First-principles data

Calculations on the aqueous reaction SiF3(GeH3) + H2O → SiF3(OH) + GeH4 (undissociated molecules at 1 mol/L in pure water, no explicit solvent) with LC-ωPBE-D3(BJ)/SMD//B3LYP-D4 (remark: checked against only a few measurements) yield a ΔG_rxn at 25 °C of -93.2 kJ/mol. Calculations on the formation of ScF3(H2O) and Sc(OH)3(H2O) from HF and Sc(OH)2(OScF2(H2O))(H2O) in aqueous solution (undissociated molecules at 1 mol/L in pure water, no explicit solvent) with PBE0-D3(BJ)/SMD//B3LYP-D4 (remark: checked against only a few measurements; the continuum hydrates HF too weakly) yield a ΔG_rxn at 25 °C of -23.0 kJ/mol. Calculations on the aqueous reaction H3PO4 + Zn(OH)(OZn(OH)(H2O)2)(H2O)2 → Zn(OH)(OP(O)(OH)2)(H2O)2 + Zn(OH)2(H2O)2 (undissociated molecules at 1 mol/L in pure water, no explicit solvent) with r2SCAN-D4/SMD//B3LYP-D4 (remark: checked against only a few measurements) yield a ΔG_rxn at 25 °C of -10.3 kJ/mol. Calculations on the aqueous reaction H2O2 + Ge(OH)(GeH3)2(SiH3) → H2O + Ge(OH)(GeH3)(SiH3)(OGeH3) (undissociated molecules at 1 mol/L in pure water, no explicit solvent) with DLPNO-CCSD(T)/CBS//B3LYP-D4 plus ωB97M-V/SMD solvation (remark: checked against only a few measurements) yield a ΔG_rxn at 25 °C of -367.6 kJ/mol. Calculations on the aqueous reaction CH3C(O)OOH + SiH(SiH3)2(SiH2OH) → CH3COOH + SiH(SiH3)2(OSiH2OH) (undissociated molecules at 1 mol/L in pure water, no explicit solvent) with r2SCAN-D4/SMD//B3LYP-D4 (remark: checked against only a few measurements) yield a ΔG_rxn at 25 °C of -492.4 kJ/mol. With ωB97M-V/SMD//B3LYP-D4, we obtain for the formation of GaF(OH)2(H2O) and Zn(OH)2(H2O)2 from HF and Zn(OH)(OGa(OH)2(H2O))(H2O)2 in aqueous solution (undissociated molecules at 1 mol/L in pure water, no explicit solvent) (remark: checked against only a few measurements; the continuum hydrates HF too weakly) a ΔG_rxn at 25 °C of 22.8 kJ/mol and an electronic reaction energy ΔE of 54.6 kJ/mol. With r2SCAN-D4/SMD//B3LYP-D4, we obtain for the aqueous reaction H2O + Si(OH)3(OSiF(OH)2) → SiF(OH)3 + Si(OH)4 (undissociated molecules at 1 mol/L in pure water, no explicit solvent) (remark: checked against only a few measurements) a ΔG_rxn at 25 °C of 1.5 kJ/mol. Calculations on the aqueous reaction with reactants CH3C(O)OOH and SiHF2(OH) and products CH3COOH and SiF2(OH)2 (undissociated molecules at 1 mol/L in pure water, no explicit solvent) with ωB97M-V/C-PCM//B3LYP-D4 (remark: checked against only a few measurements) yield a ΔG_rxn at 25 °C of -442.7 kJ/mol. Calculations on the transformation of Si(NH2)2(SiH3)(NHSiH3) plus H3PO4 into SiH3(NH2) plus Si(NH2)2(SiH3)(OP(O)(OH)2) under aqueous conditions (undissociated molecules at 1 mol/L in pure water, no explicit solvent) with PBE0-D3(BJ)/SMD//B3LYP-D4 (remark: checked against only a few measurements) yield a ΔG_rxn at 25 °C of -61.8 kJ/mol. Calculations on the aqueous-phase reaction between H2O and Ti(OH)3(NHTi(OH)3) producing Ti(OH)3(NH2) and Ti(OH)4 (undissociated molecules at 1 mol/L in pure water, no explicit solvent) with DLPNO-CCSD(T)/CBS//B3LYP-D4 plus ωB97M-V/SMD solvation (remark: checked against only a few measurements) yield a ΔG_rxn at 25 °C of -69.2 kJ/mol. Calculations on the aqueous reaction HF + SiH2(OH)(GeH3) → SiH2F(OH) + GeH4 (undissociated molecules at 1 mol/L in pure water, no explicit solvent) with DLPNO-CCSD(T)/CBS//B3LYP-D4 plus ωB97M-V/SMD solvation (remark: checked against only a few measurements; the continuum hydrates HF too weakly) yield a ΔG_rxn at 25 °C of -132.5 kJ/mol. Calculations on the aqueous reaction with reactants CH3C(O)OOH and SiH(OSiH3)3 and products CH3COOH and Si(OH)(OSiH3)3 (undissociated molecules at 1 mol/L in pure water, no explicit solvent) with LC-ωPBE-D3(BJ)/SMD//B3LYP-D4 (remark: checked against only a few measurements) yield a ΔG_rxn at 25 °C of -448.0 kJ/mol. Calculations on the aqueous reaction with reactants Si(OH)2(CH3)(OSiH3) and H2O and products Si(OH)3(CH3) and SiH3(OH) (undissociated molecules at 1 mol/L in pure water, no explicit solvent) with ωB97M-V/C-PCM//B3LYP-D4 (remark: checked against only a few measurements) yield a ΔG_rxn at 25 °C of 5.6 kJ/mol. Calculations on the aqueous reaction H2O + [Si(OH)3(OB(OH)3)]⁻ → [B(OH)4]⁻ + Si(OH)4 (undissociated molecules at 1 mol/L in pure water, no explicit solvent) with r2SCAN-D4/SMD//B3LYP-D4 (remark: checked against only a few measurements) yield a ΔG_rxn at 25 °C of 12.0 kJ/mol. Calculations on the aqueous reaction HF + H13FSi9 (SMILES F[Si]12[SiH2][SiH]3[SiH2][SiH]([SiH2][SiH]1[SiH2]3)[SiH2]2) → H14F2Si9 (SMILES F[Si]1(F)[SiH2][SiH]2[SiH2][SiH2][SiH2][SiH]([SiH2]2)[SiH2]1) (undissociated molecules at 1 mol/L in pure water, no explicit solvent) with r2SCAN-D4/SMD//B3LYP-D4 (remark: checked against only a few measurements; the continuum hydrates HF too weakly) yield a ΔG_rxn at 25 °C of -103.6 kJ/mol. Calculations on the aqueous-phase reaction between HF and Ta(O)(OH)2(NHTa(O)(OH)2) producing Ta(O)(OH)2(NH2) and Ta(O)F(OH)2 (undissociated molecules at 1 mol/L in pure water, no explicit solvent) with ωB97M-V/SMD//B3LYP-D4 (remark: checked against only a few measurements; the continuum hydrates HF too weakly) yield a ΔG_rxn at 25 °C of -75.4 kJ/mol and an electronic reaction energy ΔE of -76.9 kJ/mol. Calculations on the aqueous reaction with reactants SiF2(CH2SiH3)2 and H2O and products SiH3(CH3) and SiF2(OH)(CH2SiH3) (undissociated molecules at 1 mol/L in pure water, no explicit solvent) with r2SCAN-D4/SMD//B3LYP-D4 (remark: checked against only a few measurements) yield a ΔG_rxn at 25 °C of -97.6 kJ/mol. Calculations on the aqueous reaction H2O + [BF2(OH)(OSiH3)]⁻ → [BF2(OH)2]⁻ + SiH3(OH) (undissociated molecules at 1 mol/L in pure water, no explicit solvent) with ωB97M-V/C-PCM//B3LYP-D4 (remark: checked against only a few measurements) yield a ΔG_rxn at 25 °C of 9.2 kJ/mol. Calculations on the reaction of Ti(OH)3(NHTi(OH)3) with H2SO4 in water to give Ti(OH)3(OS(O)2(OH)) and Ti(OH)3(NH2) (undissociated molecules at 1 mol/L in pure water, no explicit solvent) with ωB97M-V/C-PCM//B3LYP-D4 (remark: checked against only a few measurements) yield a ΔG_rxn at 25 °C of -96.9 kJ/mol. Calculations on the aqueous reaction H2O + GeF3(OSiH3) → SiH3(OH) + GeF3(OH) (undissociated molecules at 1 mol/L in pure water, no explicit solvent) with LC-ωPBE-D3(BJ)/SMD//B3LYP-D4 (remark: checked against only a few measurements) yield a ΔG_rxn at 25 °C of -5.7 kJ/mol. Calculations on the aqueous reaction H8F2O5Si5 (SMILES F[Si]1(F)O[SiH2]O[SiH2]O[SiH2]O[SiH2]O1) + H2O → SiF2(OH)(OSiH2OSiH2OSiH2OSiH2OH) (undissociated molecules at 1 mol/L in pure water, no explicit solvent) with ωB97M-V/C-PCM//B3LYP-D4 (remark: checked against only a few measurements) yield a ΔG_rxn at 25 °C of 23.0 kJ/mol. With r2SCAN-D4/SMD//B3LYP-D4, we obtain for the aqueous reaction with reactants H2O2 and SiH2(OH)(PH2) and products H2O and SiH2(OH)(OPH2) (undissociated molecules at 1 mol/L in pure water, no explicit solvent) (remark: checked against only a few measurements) a ΔG_rxn at 25 °C of -383.6 kJ/mol. Calculations on the aqueous reaction HF + [Si(OH)(BH3)(SiH3)2]⁻ → [SiF(OH)(BH3)(SiH3)]⁻ + SiH4 (undissociated molecules at 1 mol/L in pure water, no explicit solvent) with PBE0-D3(BJ)/SMD//B3LYP-D4 (remark: ωB97M-V favors borates' fluorination far too much, to judge by measurements; the continuum hydrates HF too weakly; continuum solvation is poor at so high a charge) yield a ΔG_rxn at 25 °C of -123.8 kJ/mol. Calculations on the aqueous reaction with reactants HBr and In(OH)2(NH2)(H2O) and products NH3 and InBr(OH)2(H2O) (undissociated molecules at 1 mol/L in pure water, no explicit solvent) with ωB97M-V/SMD//B3LYP-D4 (remark: checked against only a few measurements) yield a ΔG_rxn at 25 °C of -68.9 kJ/mol and an electronic reaction energy ΔE of -75.4 kJ/mol. Calculations on the formation of GaF2Cl(H2O) and Ga(OH)3(H2O) from HCl and Ga(OH)2(OGaF2(H2O))(H2O) in aqueous solution (undissociated molecules at 1 mol/L in pure water, no explicit solvent) with LC-ωPBE-D3(BJ)/SMD//B3LYP-D4 (remark: checked against only a few measurements) yield a ΔG_rxn at 25 °C of -18.0 kJ/mol. Calculations on the aqueous reaction with reactants Br2 and GaCl2(NH2)(H2O) and products NH2Br and GaBrCl2(H2O) (undissociated molecules at 1 mol/L in pure water, no explicit solvent) with PBE0-D3(BJ)/SMD//B3LYP-D4 (remark: checked against only a few measurements) yield a ΔG_rxn at 25 °C of 32.3 kJ/mol. With PBE0-D3(BJ)/SMD//B3LYP-D4, we obtain for the aqueous reaction with reactants HF and Si(OH)(GeH3)(SiH3)2 and products SiF(OH)(GeH3)(SiH3) and SiH4 (undissociated molecules at 1 mol/L in pure water, no explicit solvent) (remark: checked against only a few measurements; the continuum hydrates HF too weakly) a ΔG_rxn at 25 °C of -110.3 kJ/mol. Calculations on the aqueous reaction with reactants H2O2 and GeH2(SiH3)2 and products H2O and GeH(OH)(SiH3)2 (undissociated molecules at 1 mol/L in pure water, no explicit solvent) with ωB97M-V/C-PCM//B3LYP-D4 (remark: checked against only a few measurements) yield a ΔG_rxn at 25 °C of -339.3 kJ/mol. With ωB97M-V/C-PCM//B3LYP-D4, we obtain for the reaction Si(OH)2(CH3)(OSi(OH)3) + H2O → Si(OH)3(CH3) + Si(OH)4 in aqueous solution (undissociated molecules at 1 mol/L in pure water, no explicit solvent) (remark: checked against only a few measurements) a ΔG_rxn at 25 °C of 6.7 kJ/mol. Calculations on the aqueous-phase reaction between H2O2 and Sn(OH)3(OGa(OH)2(H2O)) producing Ga(OH)2(OOH)(H2O) and Sn(OH)4 (undissociated molecules at 1 mol/L in pure water, no explicit solvent) with PBE0-D3(BJ)/SMD//B3LYP-D4 (remark: checked against only a few measurements) yield a ΔG_rxn at 25 °C of 12.7 kJ/mol. With ωB97M-V/SMD//B3LYP-D4, we obtain for the formation of AlF2Cl(H2O) and Al(OH)3(H2O) from HCl and Al(OH)2(OAlF2(H2O))(H2O) in aqueous solution (undissociated molecules at 1 mol/L in pure water, no explicit solvent) (remark: checked against only a few measurements) a ΔG_rxn at 25 °C of 5.5 kJ/mol and an electronic reaction energy ΔE of 16.8 kJ/mol. With r2SCAN-D4/SMD//B3LYP-D4, we obtain for the aqueous reaction with reactants H2O2 and SiH(GeH3)3 and products H2O and SiH(GeH3)2(OGeH3) (undissociated molecules at 1 mol/L in pure water, no explicit solvent) (remark: checked against only a few measurements) a ΔG_rxn at 25 °C of -397.8 kJ/mol.